Simulation summary

When Hf$_{3}$Zr$_{2}$O$_{10}$ (space group I4/mmm, No. 139) is calculated with DFT (r2SCAN), the energy of formation is -3.80 eV per atom. We ran PET-OMat-S (machine-learned potential) on TaMnAl$_{10}$ (space group P312, No. 149) and found that its energy of formation is -0.14 eV per atom. We ran DFT-PBE on Ru$_{6}$Ge$_{2}$Si (space group P$\bar{6}$, No. 174) and found that its energy of formation is -0.06 eV per atom. When CoPd$_{2}$Si$_{6}$ (space group P$\bar{3}$m1, No. 164) is calculated with DFT-PBE (remark: doubtful: it includes the strain energy of another functional's geometry), the energy of formation is -0.27 eV per atom. When Ru$_{4}$GeSi$_{3}$ (space group R3, No. 146) is calculated with DFT-PBE (remark: doubtful: it includes the strain energy of another functional's geometry), the energy of formation is -0.50 eV per atom. We ran PET-OMAD-S (machine-learned potential) on Hg2Zn2As2BrCl (space group P3m1) and found that its energy of formation is -0.27 eV per atom. We ran MACE-MPA-0 (machine-learned potential) on NiIn$_{2}$S$_{4}$ thiospinel (remark: not the ground state) and found that its energy of formation is -0.39 eV per atom. We ran SevenNet-l3i5 (machine-learned potential) on Hg$_{4}$SeTe$_{3}$ (space group P3m1, No. 156) and found that its energy of formation is -0.17 eV per atom. We ran DFT (LDA) on petedunnite (CaZnSi$_{2}$O$_{6}$) (space group C2/c, No. 15) (remark: doubtful: it includes the strain energy of another functional's geometry) and found that its energy of formation is -2.92 eV per atom. We ran PBE+D3(BJ) on BiSeBr (space group Pnma) and found that its energy of formation is -0.66 eV per atom. When CuZnF$_{4}$ (space group Cmmm, No. 65) is calculated with DFT (LDA), the energy of formation is -2.06 eV per atom. When ZnB4Ge (space group Pmmm) is calculated with DFT (LDA) (remark: doubtful: it includes the strain energy of another functional's geometry), the energy of formation is 0.47 eV per atom.